Computed values

We ran HSE06 on r2SCAN+rVV10 geometries on vacancy-compensated Pr-doped Pca2₁ HfO2, Pr on 6.25% of cation sites and vacancies on 1.56% of O sites (cell relaxed to zero stress, single Hf30Pr2O63 SQS, lowest-energy polarization inversion path found with no imposed uniformity, 32 f.u.) (remark: not checked against measurements) and found that its ΔEsw (switching barrier) is 57.3 meV per formula unit. When vacancy-compensated Al-doped Pca2₁ Hf0.75Zr0.25O2, Al on 6.25% of cation sites and vacancies on 1.56% of O sites (cell relaxed to zero stress, single Hf23Zr7Al2O63 SQS, lowest-energy polarization inversion path found with no imposed uniformity, 32 f.u.) is calculated with GGA-PBEsol (remark: not checked against measurements), the ΔEsw (switching barrier) is 31.3 meV per formula unit. When vacancy-compensated Er-doped Pca2₁ Hf0.5Zr0.5O2, Er on 6.25% of cation sites and vacancies on 1.56% of O sites ((111)-oriented film at +2% epitaxial strain, biaxial, one Hf15Zr15Er2O63 special quasirandom structure, uniform switching in which polar layers become spacers and vice versa) is calculated with r2SCAN+rVV10 (remark: not checked against measurements), the ΔEsw (switching barrier) is 28.9 meV per formula unit, the energy of the polarization-reversed state with respect to the starting state, for a fixed dopant arrangement is 8.4 meV per formula unit, the Ps along c (ΔP/2) is 43.0 μC cm⁻² and the spontaneous polarization along the film normal is 24.4 μC cm⁻². We ran r²SCAN on wurtzite ZnO with Cd on 8.33% of the cation sites ((0001) film at +3% biaxial strain, one quasi-random Zn44Cd4O48 cell, uniform polarization reversal through the layered hexagonal structure) (remark: not checked against measurements) and found that its ΔEsw (switching barrier) is 112.0 meV per formula unit, its energy of the polarization-reversed state with respect to the starting state, for a fixed dopant arrangement is 0.0 meV per formula unit and its Ps along c (ΔP/2) is 69.8 μC cm⁻². We ran HSE06 on r2SCAN+rVV10 geometries on (Zn, Zr)-codoped w-Al0.75Sc0.25N with Zn on 8.33% and Zr on 8.33% of cation sites (cell relaxed to zero stress, single Al28Sc12Zr4Zn4N48 SQS, lowest-energy polarization inversion path found with no imposed uniformity, 48 f.u.) (remark: not checked against measurements) and found that its ΔEsw (switching barrier) is 67.1 meV per formula unit. When the polar Pca2₁ phase of HfO2 with 6.25 cat.% Y and 6.25 cat.% V (zero stress, single Hf28Y2V2O64 SQS cell, homogeneous polarization switching with polar and spacer layers interchanged) is calculated with LDA (remark: not checked against measurements; another path to the same state is lower), the ΔEsw (switching barrier) is 93.5 meV per formula unit. When Ca-substituted wurtzite ZnO (16.7% cation-site substitution) (zero external stress, single Zn40Ca8O48 SQS cell, concerted ferroelectric switching via layered hexagonal geometry) is calculated with r2SCAN+rVV10 (remark: not checked against measurements), the ΔEsw (switching barrier) is 81.7 meV per formula unit, the energy of the polarization-reversed state with respect to the starting state, for a fixed dopant arrangement is 0.7 meV per formula unit and the Ps along c (ΔP/2) is 75.7 μC cm⁻². We ran r2SCAN+rVV10 on the polar Pca2₁ phase of HfO2 with 6.25 cat.% Ba and 6.25 cat.% Mo (fully relaxed, one Hf28Ba2Mo2O64 SQS, uniform switching through the tetragonal P4_2/nmc structure) (remark: not checked against measurements; the tetragonal structure is distorted) and found that its ΔEsw (switching barrier) is 16.0 meV per formula unit, its energy of the polarization-reversed state with respect to the starting state, for a fixed dopant arrangement is -15.8 meV per formula unit and its Ps along c (ΔP/2) is 48.5 μC cm⁻². When vacancy-compensated Sr-doped Pca2₁ HfO2, Sr on 6.25% of cation sites and vacancies on 3.12% of O sites ((001)-oriented film at 0% epitaxial strain, biaxial, one Hf30Sr2O62 special quasirandom structure, uniform switching in which polar layers become spacers and vice versa) is calculated with GGA-PBEsol (remark: not checked against measurements), the ΔEsw (switching barrier) is 69.8 meV per formula unit, the energy of the polarization-reversed state with respect to the starting state, for a fixed dopant arrangement is 53.6 meV per formula unit and the Ps along c (ΔP/2) is 46.4 μC cm⁻². We ran r²SCAN on the polar Pca2₁ phase of ZrO2 with 6.25 cat.% La and 3.12 cat.% W (zero stress, single Zr29La2WO64 SQS cell, homogeneous polarization switching with polar and spacer layers interchanged) (remark: not checked against measurements) and found that its ΔEsw (switching barrier) is 27.3 meV per formula unit, its energy of the polarization-reversed state with respect to the starting state, for a fixed dopant arrangement is 4.1 meV per formula unit and its Ps along c (ΔP/2) is 46.9 μC cm⁻². We ran GGA-PBEsol on polar orthorhombic (Pca21) ZrO2 with Al on 6.25% of the cation sites and compensating vacancies on 1.56% of the O sites, with the dopants filling adjacent cation planes in turn, normal to the polar phase's b axis (stress-free Zr30Al2O63 supercell, uniform ferroelectric switching through the tetragonal phase) (remark: not checked against measurements) and found that its ΔEsw (switching barrier) is 10.7 meV per formula unit, its energy of the polarization-reversed state with respect to the starting state, for a fixed dopant arrangement is -0.3 meV per formula unit and its Ps along c (ΔP/2) is 39.5 μC cm⁻². We ran r2SCAN+rVV10 on (Mg, Ge)-codoped w-AlN with Mg on 4.17% and Ge on 4.17% of cation sites (zero external stress, single Al44Mg2Ge2N48 SQS cell, concerted ferroelectric switching via layered hexagonal geometry) (remark: not checked against measurements) and found that its ΔEsw (switching barrier) is 233.7 meV per formula unit, its energy of the polarization-reversed state with respect to the starting state, for a fixed dopant arrangement is 1.4 meV per formula unit and its Ps along c (ΔP/2) is 134.5 μC cm⁻². When polar orthorhombic (Pca21) ZrO2 with La on 6.25% of the cation sites and Mo on 3.12% of the cation sites (stress-free, one quasi-random Zr29La2MoO64 cell, uniform polarization reversal with oxygen crossing the cation planes, through Pbcm) is calculated with r²SCAN (remark: not checked against measurements), the ΔEsw (switching barrier) is 135.7 meV per formula unit, the energy of the polarization-reversed state with respect to the starting state, for a fixed dopant arrangement is 6.5 meV per formula unit and the Ps along c (ΔP/2) is 70.4 μC cm⁻². We ran HSE06 on r2SCAN+rVV10 geometries on vacancy-compensated Gd-doped Pca2₁ HfO2, Gd on 6.25% of cation sites and vacancies on 1.56% of O sites ((001) layer under equibiaxial strain of -3%, one Hf30Gd2O63 special quasi-random cell, domain-wall-free switching through Pbcm with oxygen displaced across the cation layers) (remark: not checked against measurements) and found that its ΔEsw (switching barrier) is 138.0 meV per formula unit. We ran LDA on wurtzite AlN with Ca on 8.33% of the cation sites and Sn on 8.33% of the cation sites (stress-free, one quasi-random Al40Ca4Sn4N48 cell, lowest unconstrained path found for polarization reversal in 48 formula units) (remark: not checked against measurements) and found that its ΔEsw (switching barrier) is 78.2 meV per formula unit. We ran HSE06 on r2SCAN+rVV10 geometries on La,H-codoped polar orthorhombic Hf0.5Zr0.5O2 (Pca2₁) with La on 6.25% of cation sites and H on 3.12% of anion sites (stress-free, single Hf15Zr15La2O62H2 special quasirandom structure, collective polarization reversal through the Pbcm intermediate with oxygen crossing the cation planes) (remark: not checked against measurements) and found that its ΔEsw (switching barrier) is 167.5 meV per formula unit. When wurtzite GaN with In on 16.7% of the cation sites ((0001) film at -3% biaxial strain, one quasi-random Ga40In8N48 cell, uniform polarization reversal through the layered hexagonal structure) is calculated with r²SCAN (remark: not checked against measurements), the ΔEsw (switching barrier) is 638.9 meV per formula unit, the energy of the polarization-reversed state with respect to the starting state, for a fixed dopant arrangement is 0.2 meV per formula unit and the Ps along c (ΔP/2) is 141.0 μC cm⁻². We ran r2SCAN+rVV10 on vacancy-compensated La-doped Pca2₁ ZrO2, La on 6.25% of cation sites and vacancies on 1.56% of O sites (ε = -1% (biaxial), (111) film, Zr30La2O63 SQS supercell, uniform P reversal along the tetragonal-mediated path) (remark: not checked against measurements) and found that its ΔEsw (switching barrier) is 49.3 meV per formula unit, its energy of the polarization-reversed state with respect to the starting state, for a fixed dopant arrangement is 43.6 meV per formula unit, its Ps along c (ΔP/2) is 46.0 μC cm⁻² and its spontaneous polarization along the film normal is 27.1 μC cm⁻². We ran LDA on wurtzite AlN with Ga on 4.17% of the cation sites and Y on 4.17% of the cation sites (stress-free, one quasi-random Al44Ga2Y2N48 cell, lowest unconstrained path found for polarization reversal in 48 formula units) (remark: not checked against measurements) and found that its ΔEsw (switching barrier) is 87.2 meV per formula unit. When wurtzite Al0.75Sc0.25N with Si on 4.17% of the cation sites and C on 4.17% of the anion sites (zero external stress, single Al34Sc12Si2C2N46 SQS cell, concerted ferroelectric switching via layered hexagonal geometry) is calculated with HSE06 on r2SCAN+rVV10 geometries (remark: not checked against measurements), the ΔEsw (switching barrier) is 146.7 meV per formula unit. We ran r²SCAN on vacancy-compensated In-doped Pca2₁ HfO2, In on 6.25% of cation sites and vacancies on 1.56% of O sites ((111) film biaxially strained by -2%, one Hf30In2O63 SQS, P reversal in 32 f.u., lowest path found, path unconstrained) (remark: not checked against measurements) and found that its ΔEsw (switching barrier) is 31.8 meV per formula unit. We ran r2SCAN+rVV10 on polar orthorhombic (Pca21) ZrO2 with uncompensated vacancies on 3.12% of the O sites ((111) film at 0% biaxial strain, Zr32O62 cell, lowest unconstrained path found for polarization reversal in 32 formula units) (remark: not checked against measurements; a path that begins at a vacancy wasn't tried) and found that its ΔEsw (switching barrier) is 43.2 meV per formula unit. We ran r2SCAN+rVV10 on wurtzite GaN with Be on 12.5% of the cation sites and Sn on 12.5% of the cation sites (stress-free, one quasi-random Ga36Be6Sn6N48 cell, lowest unconstrained path found for polarization reversal in 48 formula units) (remark: not checked against measurements) and found that its ΔEsw (switching barrier) is 109.9 meV per formula unit. When polar o-HfO2 with 12.5% of the cations replaced by Ce ((001) layer under equibiaxial strain of -2%, one Hf28Ce4O64 special quasi-random cell, domain-wall-free switching through Pbcm with oxygen displaced across the cation layers) is calculated with r²SCAN (remark: not checked against measurements), the ΔEsw (switching barrier) is 158.1 meV per formula unit, the energy of the polarization-reversed state with respect to the starting state, for a fixed dopant arrangement is -0.2 meV per formula unit and the Ps along c (ΔP/2) is 71.8 μC cm⁻².